First-principles data

Within a learned potential, amorphous Si90Sr10 oxynitride with 27% N is found to have a mass density ρ$_m$ of 2.727 g/cm^3, an atomic number density ρ$_0$ of 73.30 atoms/nm³ and an average cation coordination number of 4.292.

Within r2SCAN with HSE06's shift, amorphous Zr$_{18.2}$Y$_{11.3}$Al$_{6.9}$O$_{63.6}$ (remark: a learned potential made the glass) is found to have a theoretical E$_g$ (Tauc) of 5.34 eV and a real part of the refractive index at 633 nm of 2.031.